- Ca4N2HI (space group R-3m): PBEsol elastic constant C13 23.51 GPa, elastic constant C33 81.89 GPa, elastic constant C44 30.75 GPa, Poisson's ratio (Hill average) 0.217, longitudinal speed of sound in a polycrystal 5.506 km/s, transverse speed of sound in a polycrystal 3.308 km/s
- In5GaAl2O12 (space group No. 1), (100) in-plane biaxial strain of +1%: HSE06 theoretical smallest direct gap 3.556 eV
- D022-Mn3Ga (space group No. 139): LDA formation energy -0.01 eV per atom
- fergusonite LuNbO4: r²SCAN+D3(BJ)-ATM mean electronic relative permittivity 4.621, long-wavelength refractive index (mean over directions) 2.150
- Zn2La2CuAgP4 (space group No. 8): r2SCAN density 5.798 g/cm³, mean distance to the nearest neighbour 2.548 Å, lattice constant a 15.40 Å, lattice constant b 4.125 Å, lattice constant c 7.156 Å, β of the conventional cell 117.5 °
- PdPtGe (space group No. 129), using the PdNiGe cell parameters: SCAN theoretical band gap 0.00 eV
- Mg2Pb3S3Se2 (space group No. 166): HISS electron effective mass 0.30 electron masses
- MgZn2Se3 (space group No. 164): MACE-MPA-0 (machine-learned potential) bulk modulus 68 GPa